Computed values

single Ru adatom at a triangular-microfacet step edge (B step) on the (111) face of Cu by DFT (PBEsol) (remark: the same calculation in r2SCAN+rVV10 missed its lab check on barriers; the adatom is metastable, as it's lower once it enters or rearranges the surface) => migration barrier on the upper terrace, by hopping 0.050 eV, activation energy for adatom hopping along the foot of the step 0.455 eV, activation energy for hopping down over the step edge, starting at the upper edge 0.917 eV, additional step-edge barrier for hopping down, taken as descent saddle energy minus terrace saddle energy 0.867 eV, E_a for step descent by exchange (initial state at the upper step edge) 0.024 eV, additional step-edge barrier for exchange descent, taken as descent saddle energy minus terrace saddle energy -0.026 eV